## Zr4Zn2S (C2/m)
r²SCAN results
formation energy: -0.71 eV/atom

## RbMn2Cr3S8 (Cm, no. 8)
SevenNet-l3i5 (machine-learned potential) results
formation energy: -0.77 eV/atom

## Ti6Fe4AlIn (I4/mmm, no. 139)
r²SCAN results
formation energy: -0.21 eV/atom

## W3ReSe4Te4 (Imm2, no. 44)
rVV10 results
formation energy: -0.14 eV/atom

## CSn2Pb (Pmn21)
OFR2 results
remark: doubtful: it includes the strain energy of another functional's geometry
formation energy: 0.62 eV/atom

## KTlS (P21/m, no. 11)
r2SCAN+SOC results
formation energy: -0.87 eV/atom

## Sn7Si5 (Cm, no. 8)
PET-OMat-S (machine-learned potential) results
formation energy: 0.20 eV/atom

## RaAgSF (P4/nmm, no. 129)
revTPSS results
remark: doubtful: it includes the strain energy of another functional's geometry
formation energy: -1.97 eV/atom

## Sc6Sn2S (P-3m1, no. 164)
SOGGA results
formation energy: -0.83 eV/atom

## CsTl2NbTe4 (I-42m)
SevenNet-l3i5 (machine-learned potential) results
formation energy: -0.52 eV/atom

## TaMo2C (P63/mmc, no. 194)
HSE06 results
remark: doubtful: it includes the strain energy of another functional's geometry
formation energy: -0.04 eV/atom

## MgNi2Al (P4/mmm, no. 123)
HSE06 results
remark: doubtful: it includes the strain energy of another functional's geometry
formation energy: -0.47 eV/atom

## sodium peroxide (P63/mmc, no. 194)
HSE06 results
formation energy: -1.04 eV/atom
lab value: Na2O2 (P-62m): formation enthalpy = -510.9 kJ/mol (298 K)

## TiMnSb (Pnma, no. 62)
PET-OMat-S (machine-learned potential) results
formation energy: -0.26 eV/atom

## Zr2TeSe (Pmc21, no. 26)
r²SCAN results
formation energy: -1.20 eV/atom

## Ti4Mo3 (C2/m, no. 12)
MS-PBEl results
remark: doubtful: it includes the strain energy of another functional's geometry
formation energy: -0.10 eV/atom

## Pt2Sn2MoWS12 (C2, no. 5)
PET-OMat-S (machine-learned potential) results
remark: doubtful: it includes the strain energy of another functional's geometry
formation energy: -0.35 eV/atom

## ZrMoSi (Pnma, no. 62)
SCAN+rVV10 results
remark: doubtful: it includes the strain energy of another functional's geometry
formation energy: -0.75 eV/atom

## TiV2NbO8 (Pm)
r²SCAN results
remark: doubtful: it includes the strain energy of another functional's geometry
formation energy: -2.75 eV/atom

## Y2CuSe (Cmcm, no. 63)
vdW-DF3-opt1 results
remark: doubtful: it includes the strain energy of another functional's geometry
formation energy: -1.08 eV/atom

## KSrBr3 (R-3, no. 148)
r2SCAN+D4 results
remark: doubtful: it includes the strain energy of another functional's geometry
formation energy: -2.39 eV/atom

## Na5InS4 (P21/m, no. 11)
PET-MAD-S 1.6 (machine-learned potential) results
formation energy: -1.26 eV/atom

## Zr2TiZn3 (P4/mmm)
PBEsol results
formation energy: -0.27 eV/atom

## Be3Mn4Si3O12Se (P-43n, no. 218)
HSE06 results
remark: not the ground state
formation energy: -2.55 eV/atom

## TaIr (P4/mmm)
LDA results
formation energy: -0.62 eV/atom

## Pt2Pd6AsP (Cm, no. 8)
HSE06 results
remark: doubtful: it includes the strain energy of another functional's geometry
formation energy: -0.48 eV/atom

## Y2OS2 (P21/c, no. 14)
r2SCAN+rVV10 results
formation energy: -3.05 eV/atom

## Nb2CuSi2 (Immm, no. 71)
HSE06 results
remark: doubtful: it includes the strain energy of another functional's geometry
formation energy: -0.58 eV/atom

## NbSeTe (R3m, no. 160), two-dimensional crystal, layer count 1
LDA results
formation energy: -0.59 eV/atom

## Hf6Fe5Co (Immm)
PBEsol results
formation energy: -0.35 eV/atom

## TiAlPt10P2 (I4/mmm, no. 139)
revTPSS results
remark: doubtful: it includes the strain energy of another functional's geometry
formation energy: -0.63 eV/atom

## Sr3PSb (Pmmn, no. 59)
PET-MAD-S 1.6+D3(BJ) (machine-learned potential) results
formation energy: -1.30 eV/atom